Computed values

| formula | case | method | remark | ionization potential [eV] |
|---|---|---|---|---|
| Mo₂SSe₃ | two-dimensional structure | HSE06@PBE | doubtful | 5.39 |
| WSeTe | sheet, +1.2% biaxial strain in its plane | DFT (PBEsol) | - | 4.88 |
| cadmium zinc fluoride (CdZnF₄) | two-dimensional structure, uniaxial strain of +3.6% parallel to the shortest primitive vector | DFT (PBEsol) | - | 8.70 |
| H₄MgCdO₄ | two-dimensional structure, +1% in-plane biaxial strain | HSE06@PBE | - | 5.59 |
| indium gallium sulfide (InGaS₂) | two-dimensional structure | revPBE | doubtful | 6.02 |
| titanium tin sulfide (TiSnS₄) | two-dimensional structure, fixed ZrSnS₄ cell | DFT (PBE) | - | 6.60 |
| InSe | sheet | HSE06 hybrid DFT | - | 5.85 |
| BiAsSTe₂ | two-dimensional structure | DFT-LDA | doubtful | 5.30 |